Calculated properties

| Formula | Symmetry | System | Method | Remark | Magnetization M [μB per atom] | lab value |
|---|---|---|---|---|---|---|
| VMnAs | P4/nmm | - | DFT (r2SCAN) | - | 0.00 | - |
| Co2FeAl | Fm-3m | uniaxially strained by +1.5% along [111], zero transverse strain | DFT (r2SCAN) | - | 1.26 | unstrained Co2FeAl (Fm-3m): saturation moment per atom = 1.38 μB (at 4.2 or 5 K) |
| Mn9CoPt2 | P-3m1 | - | DFT (r2SCAN) | not the ground state | 2.75 | - |
| FeSi-type manganese monosilicide | - | under biaxial strain of +2.25% in the (001) plane | AM05+SOC | - | 0.50 | unstrained MnSi (B20, P213): saturation moment per atom = 0.2 μB (spontaneous moment per Mn; helimagnetic in zero field) |
| Er2BiTe | R-3m | constrained to the Y2BiTe lattice | DFT (PBEsol) | - | 1.25 | - |
| anti-ThCr2Si2-type Er2BiO2 | I4/mmm | - | HSEsol | - | 1.19 | - |
| HfVSe2Te2 | P-6m2 | - | r2SCAN+rVV10 | - | 0.19 | - |
| MoCo4 | I4/m | - | DFT (LDA) | - | 0.63 | - |
| Fr2MoOI5 | I4mm | uniaxially strained by -4.5% along [110], zero transverse strain | hybrid DFT (HSE06) | not the ground state | 0.11 | - |
| ZrVS3Se | P3m1 | constrained to the ZrSnS3Se lattice | rev-vdW-DF2 | - | 0.17 | - |
| MnFeGa | I4mm | - | DFT (PBEsol) | - | 1.31 | - |
| PtCo2Al | I-4m2 | - | AM05 | - | 0.68 | - |
| Mg2TiCd | P4/mmm | - | DFT (r2SCAN) | not the ground state | 0.47 | - |
| Zn2VO4 | C2/m | - | HISS | - | 0.14 | - |
| α-oxygen | C2/m | at 3 GPa | HSE06+D3 | - | 1.00 | - |
| Ni3In | P6_3/mmc | - | HISS | - | 0.56 | - |
| TaVRu2 | P4/mmm | constrained to the ZrVRu2 lattice | PBEsol+SOC | - | 0.37 | - |
| HfMnAu4 | C2/m | strained +3% in shear between [010] and [100] | DFT (r2SCAN) | - | 0.74 | - |
| RuNO2F6 | Cmmm | at 6 GPa | M06-2X | - | 0.30 | - |
| Nb3Ni | Pm-3n | constrained to the Nb3Pt lattice | WC | - | 0.00 | - |
| Mg2Er | Fd-3m | - | HSE12s | - | 1.13 | - |
| Ca2RuPtO6 | C2/m | - | LDA (VWN) | - | 0.14 | - |
| ScTiMn4 | F-43m | - | WC | - | 0.26 | - |
| LaTi2InC | P4/mmm | - | r2SCAN+SOC | - | 0.34 | - |